Simulation summary

When Ba2CaMgAl2F14 (space group C2/c) is calculated with r2SCAN, the me* at 2° from the ab-plane normal is 0.49 mₑ, the electron effective mass along b is 0.53 mₑ and the effective electron mass at 2° to the a direction is 0.56 mₑ.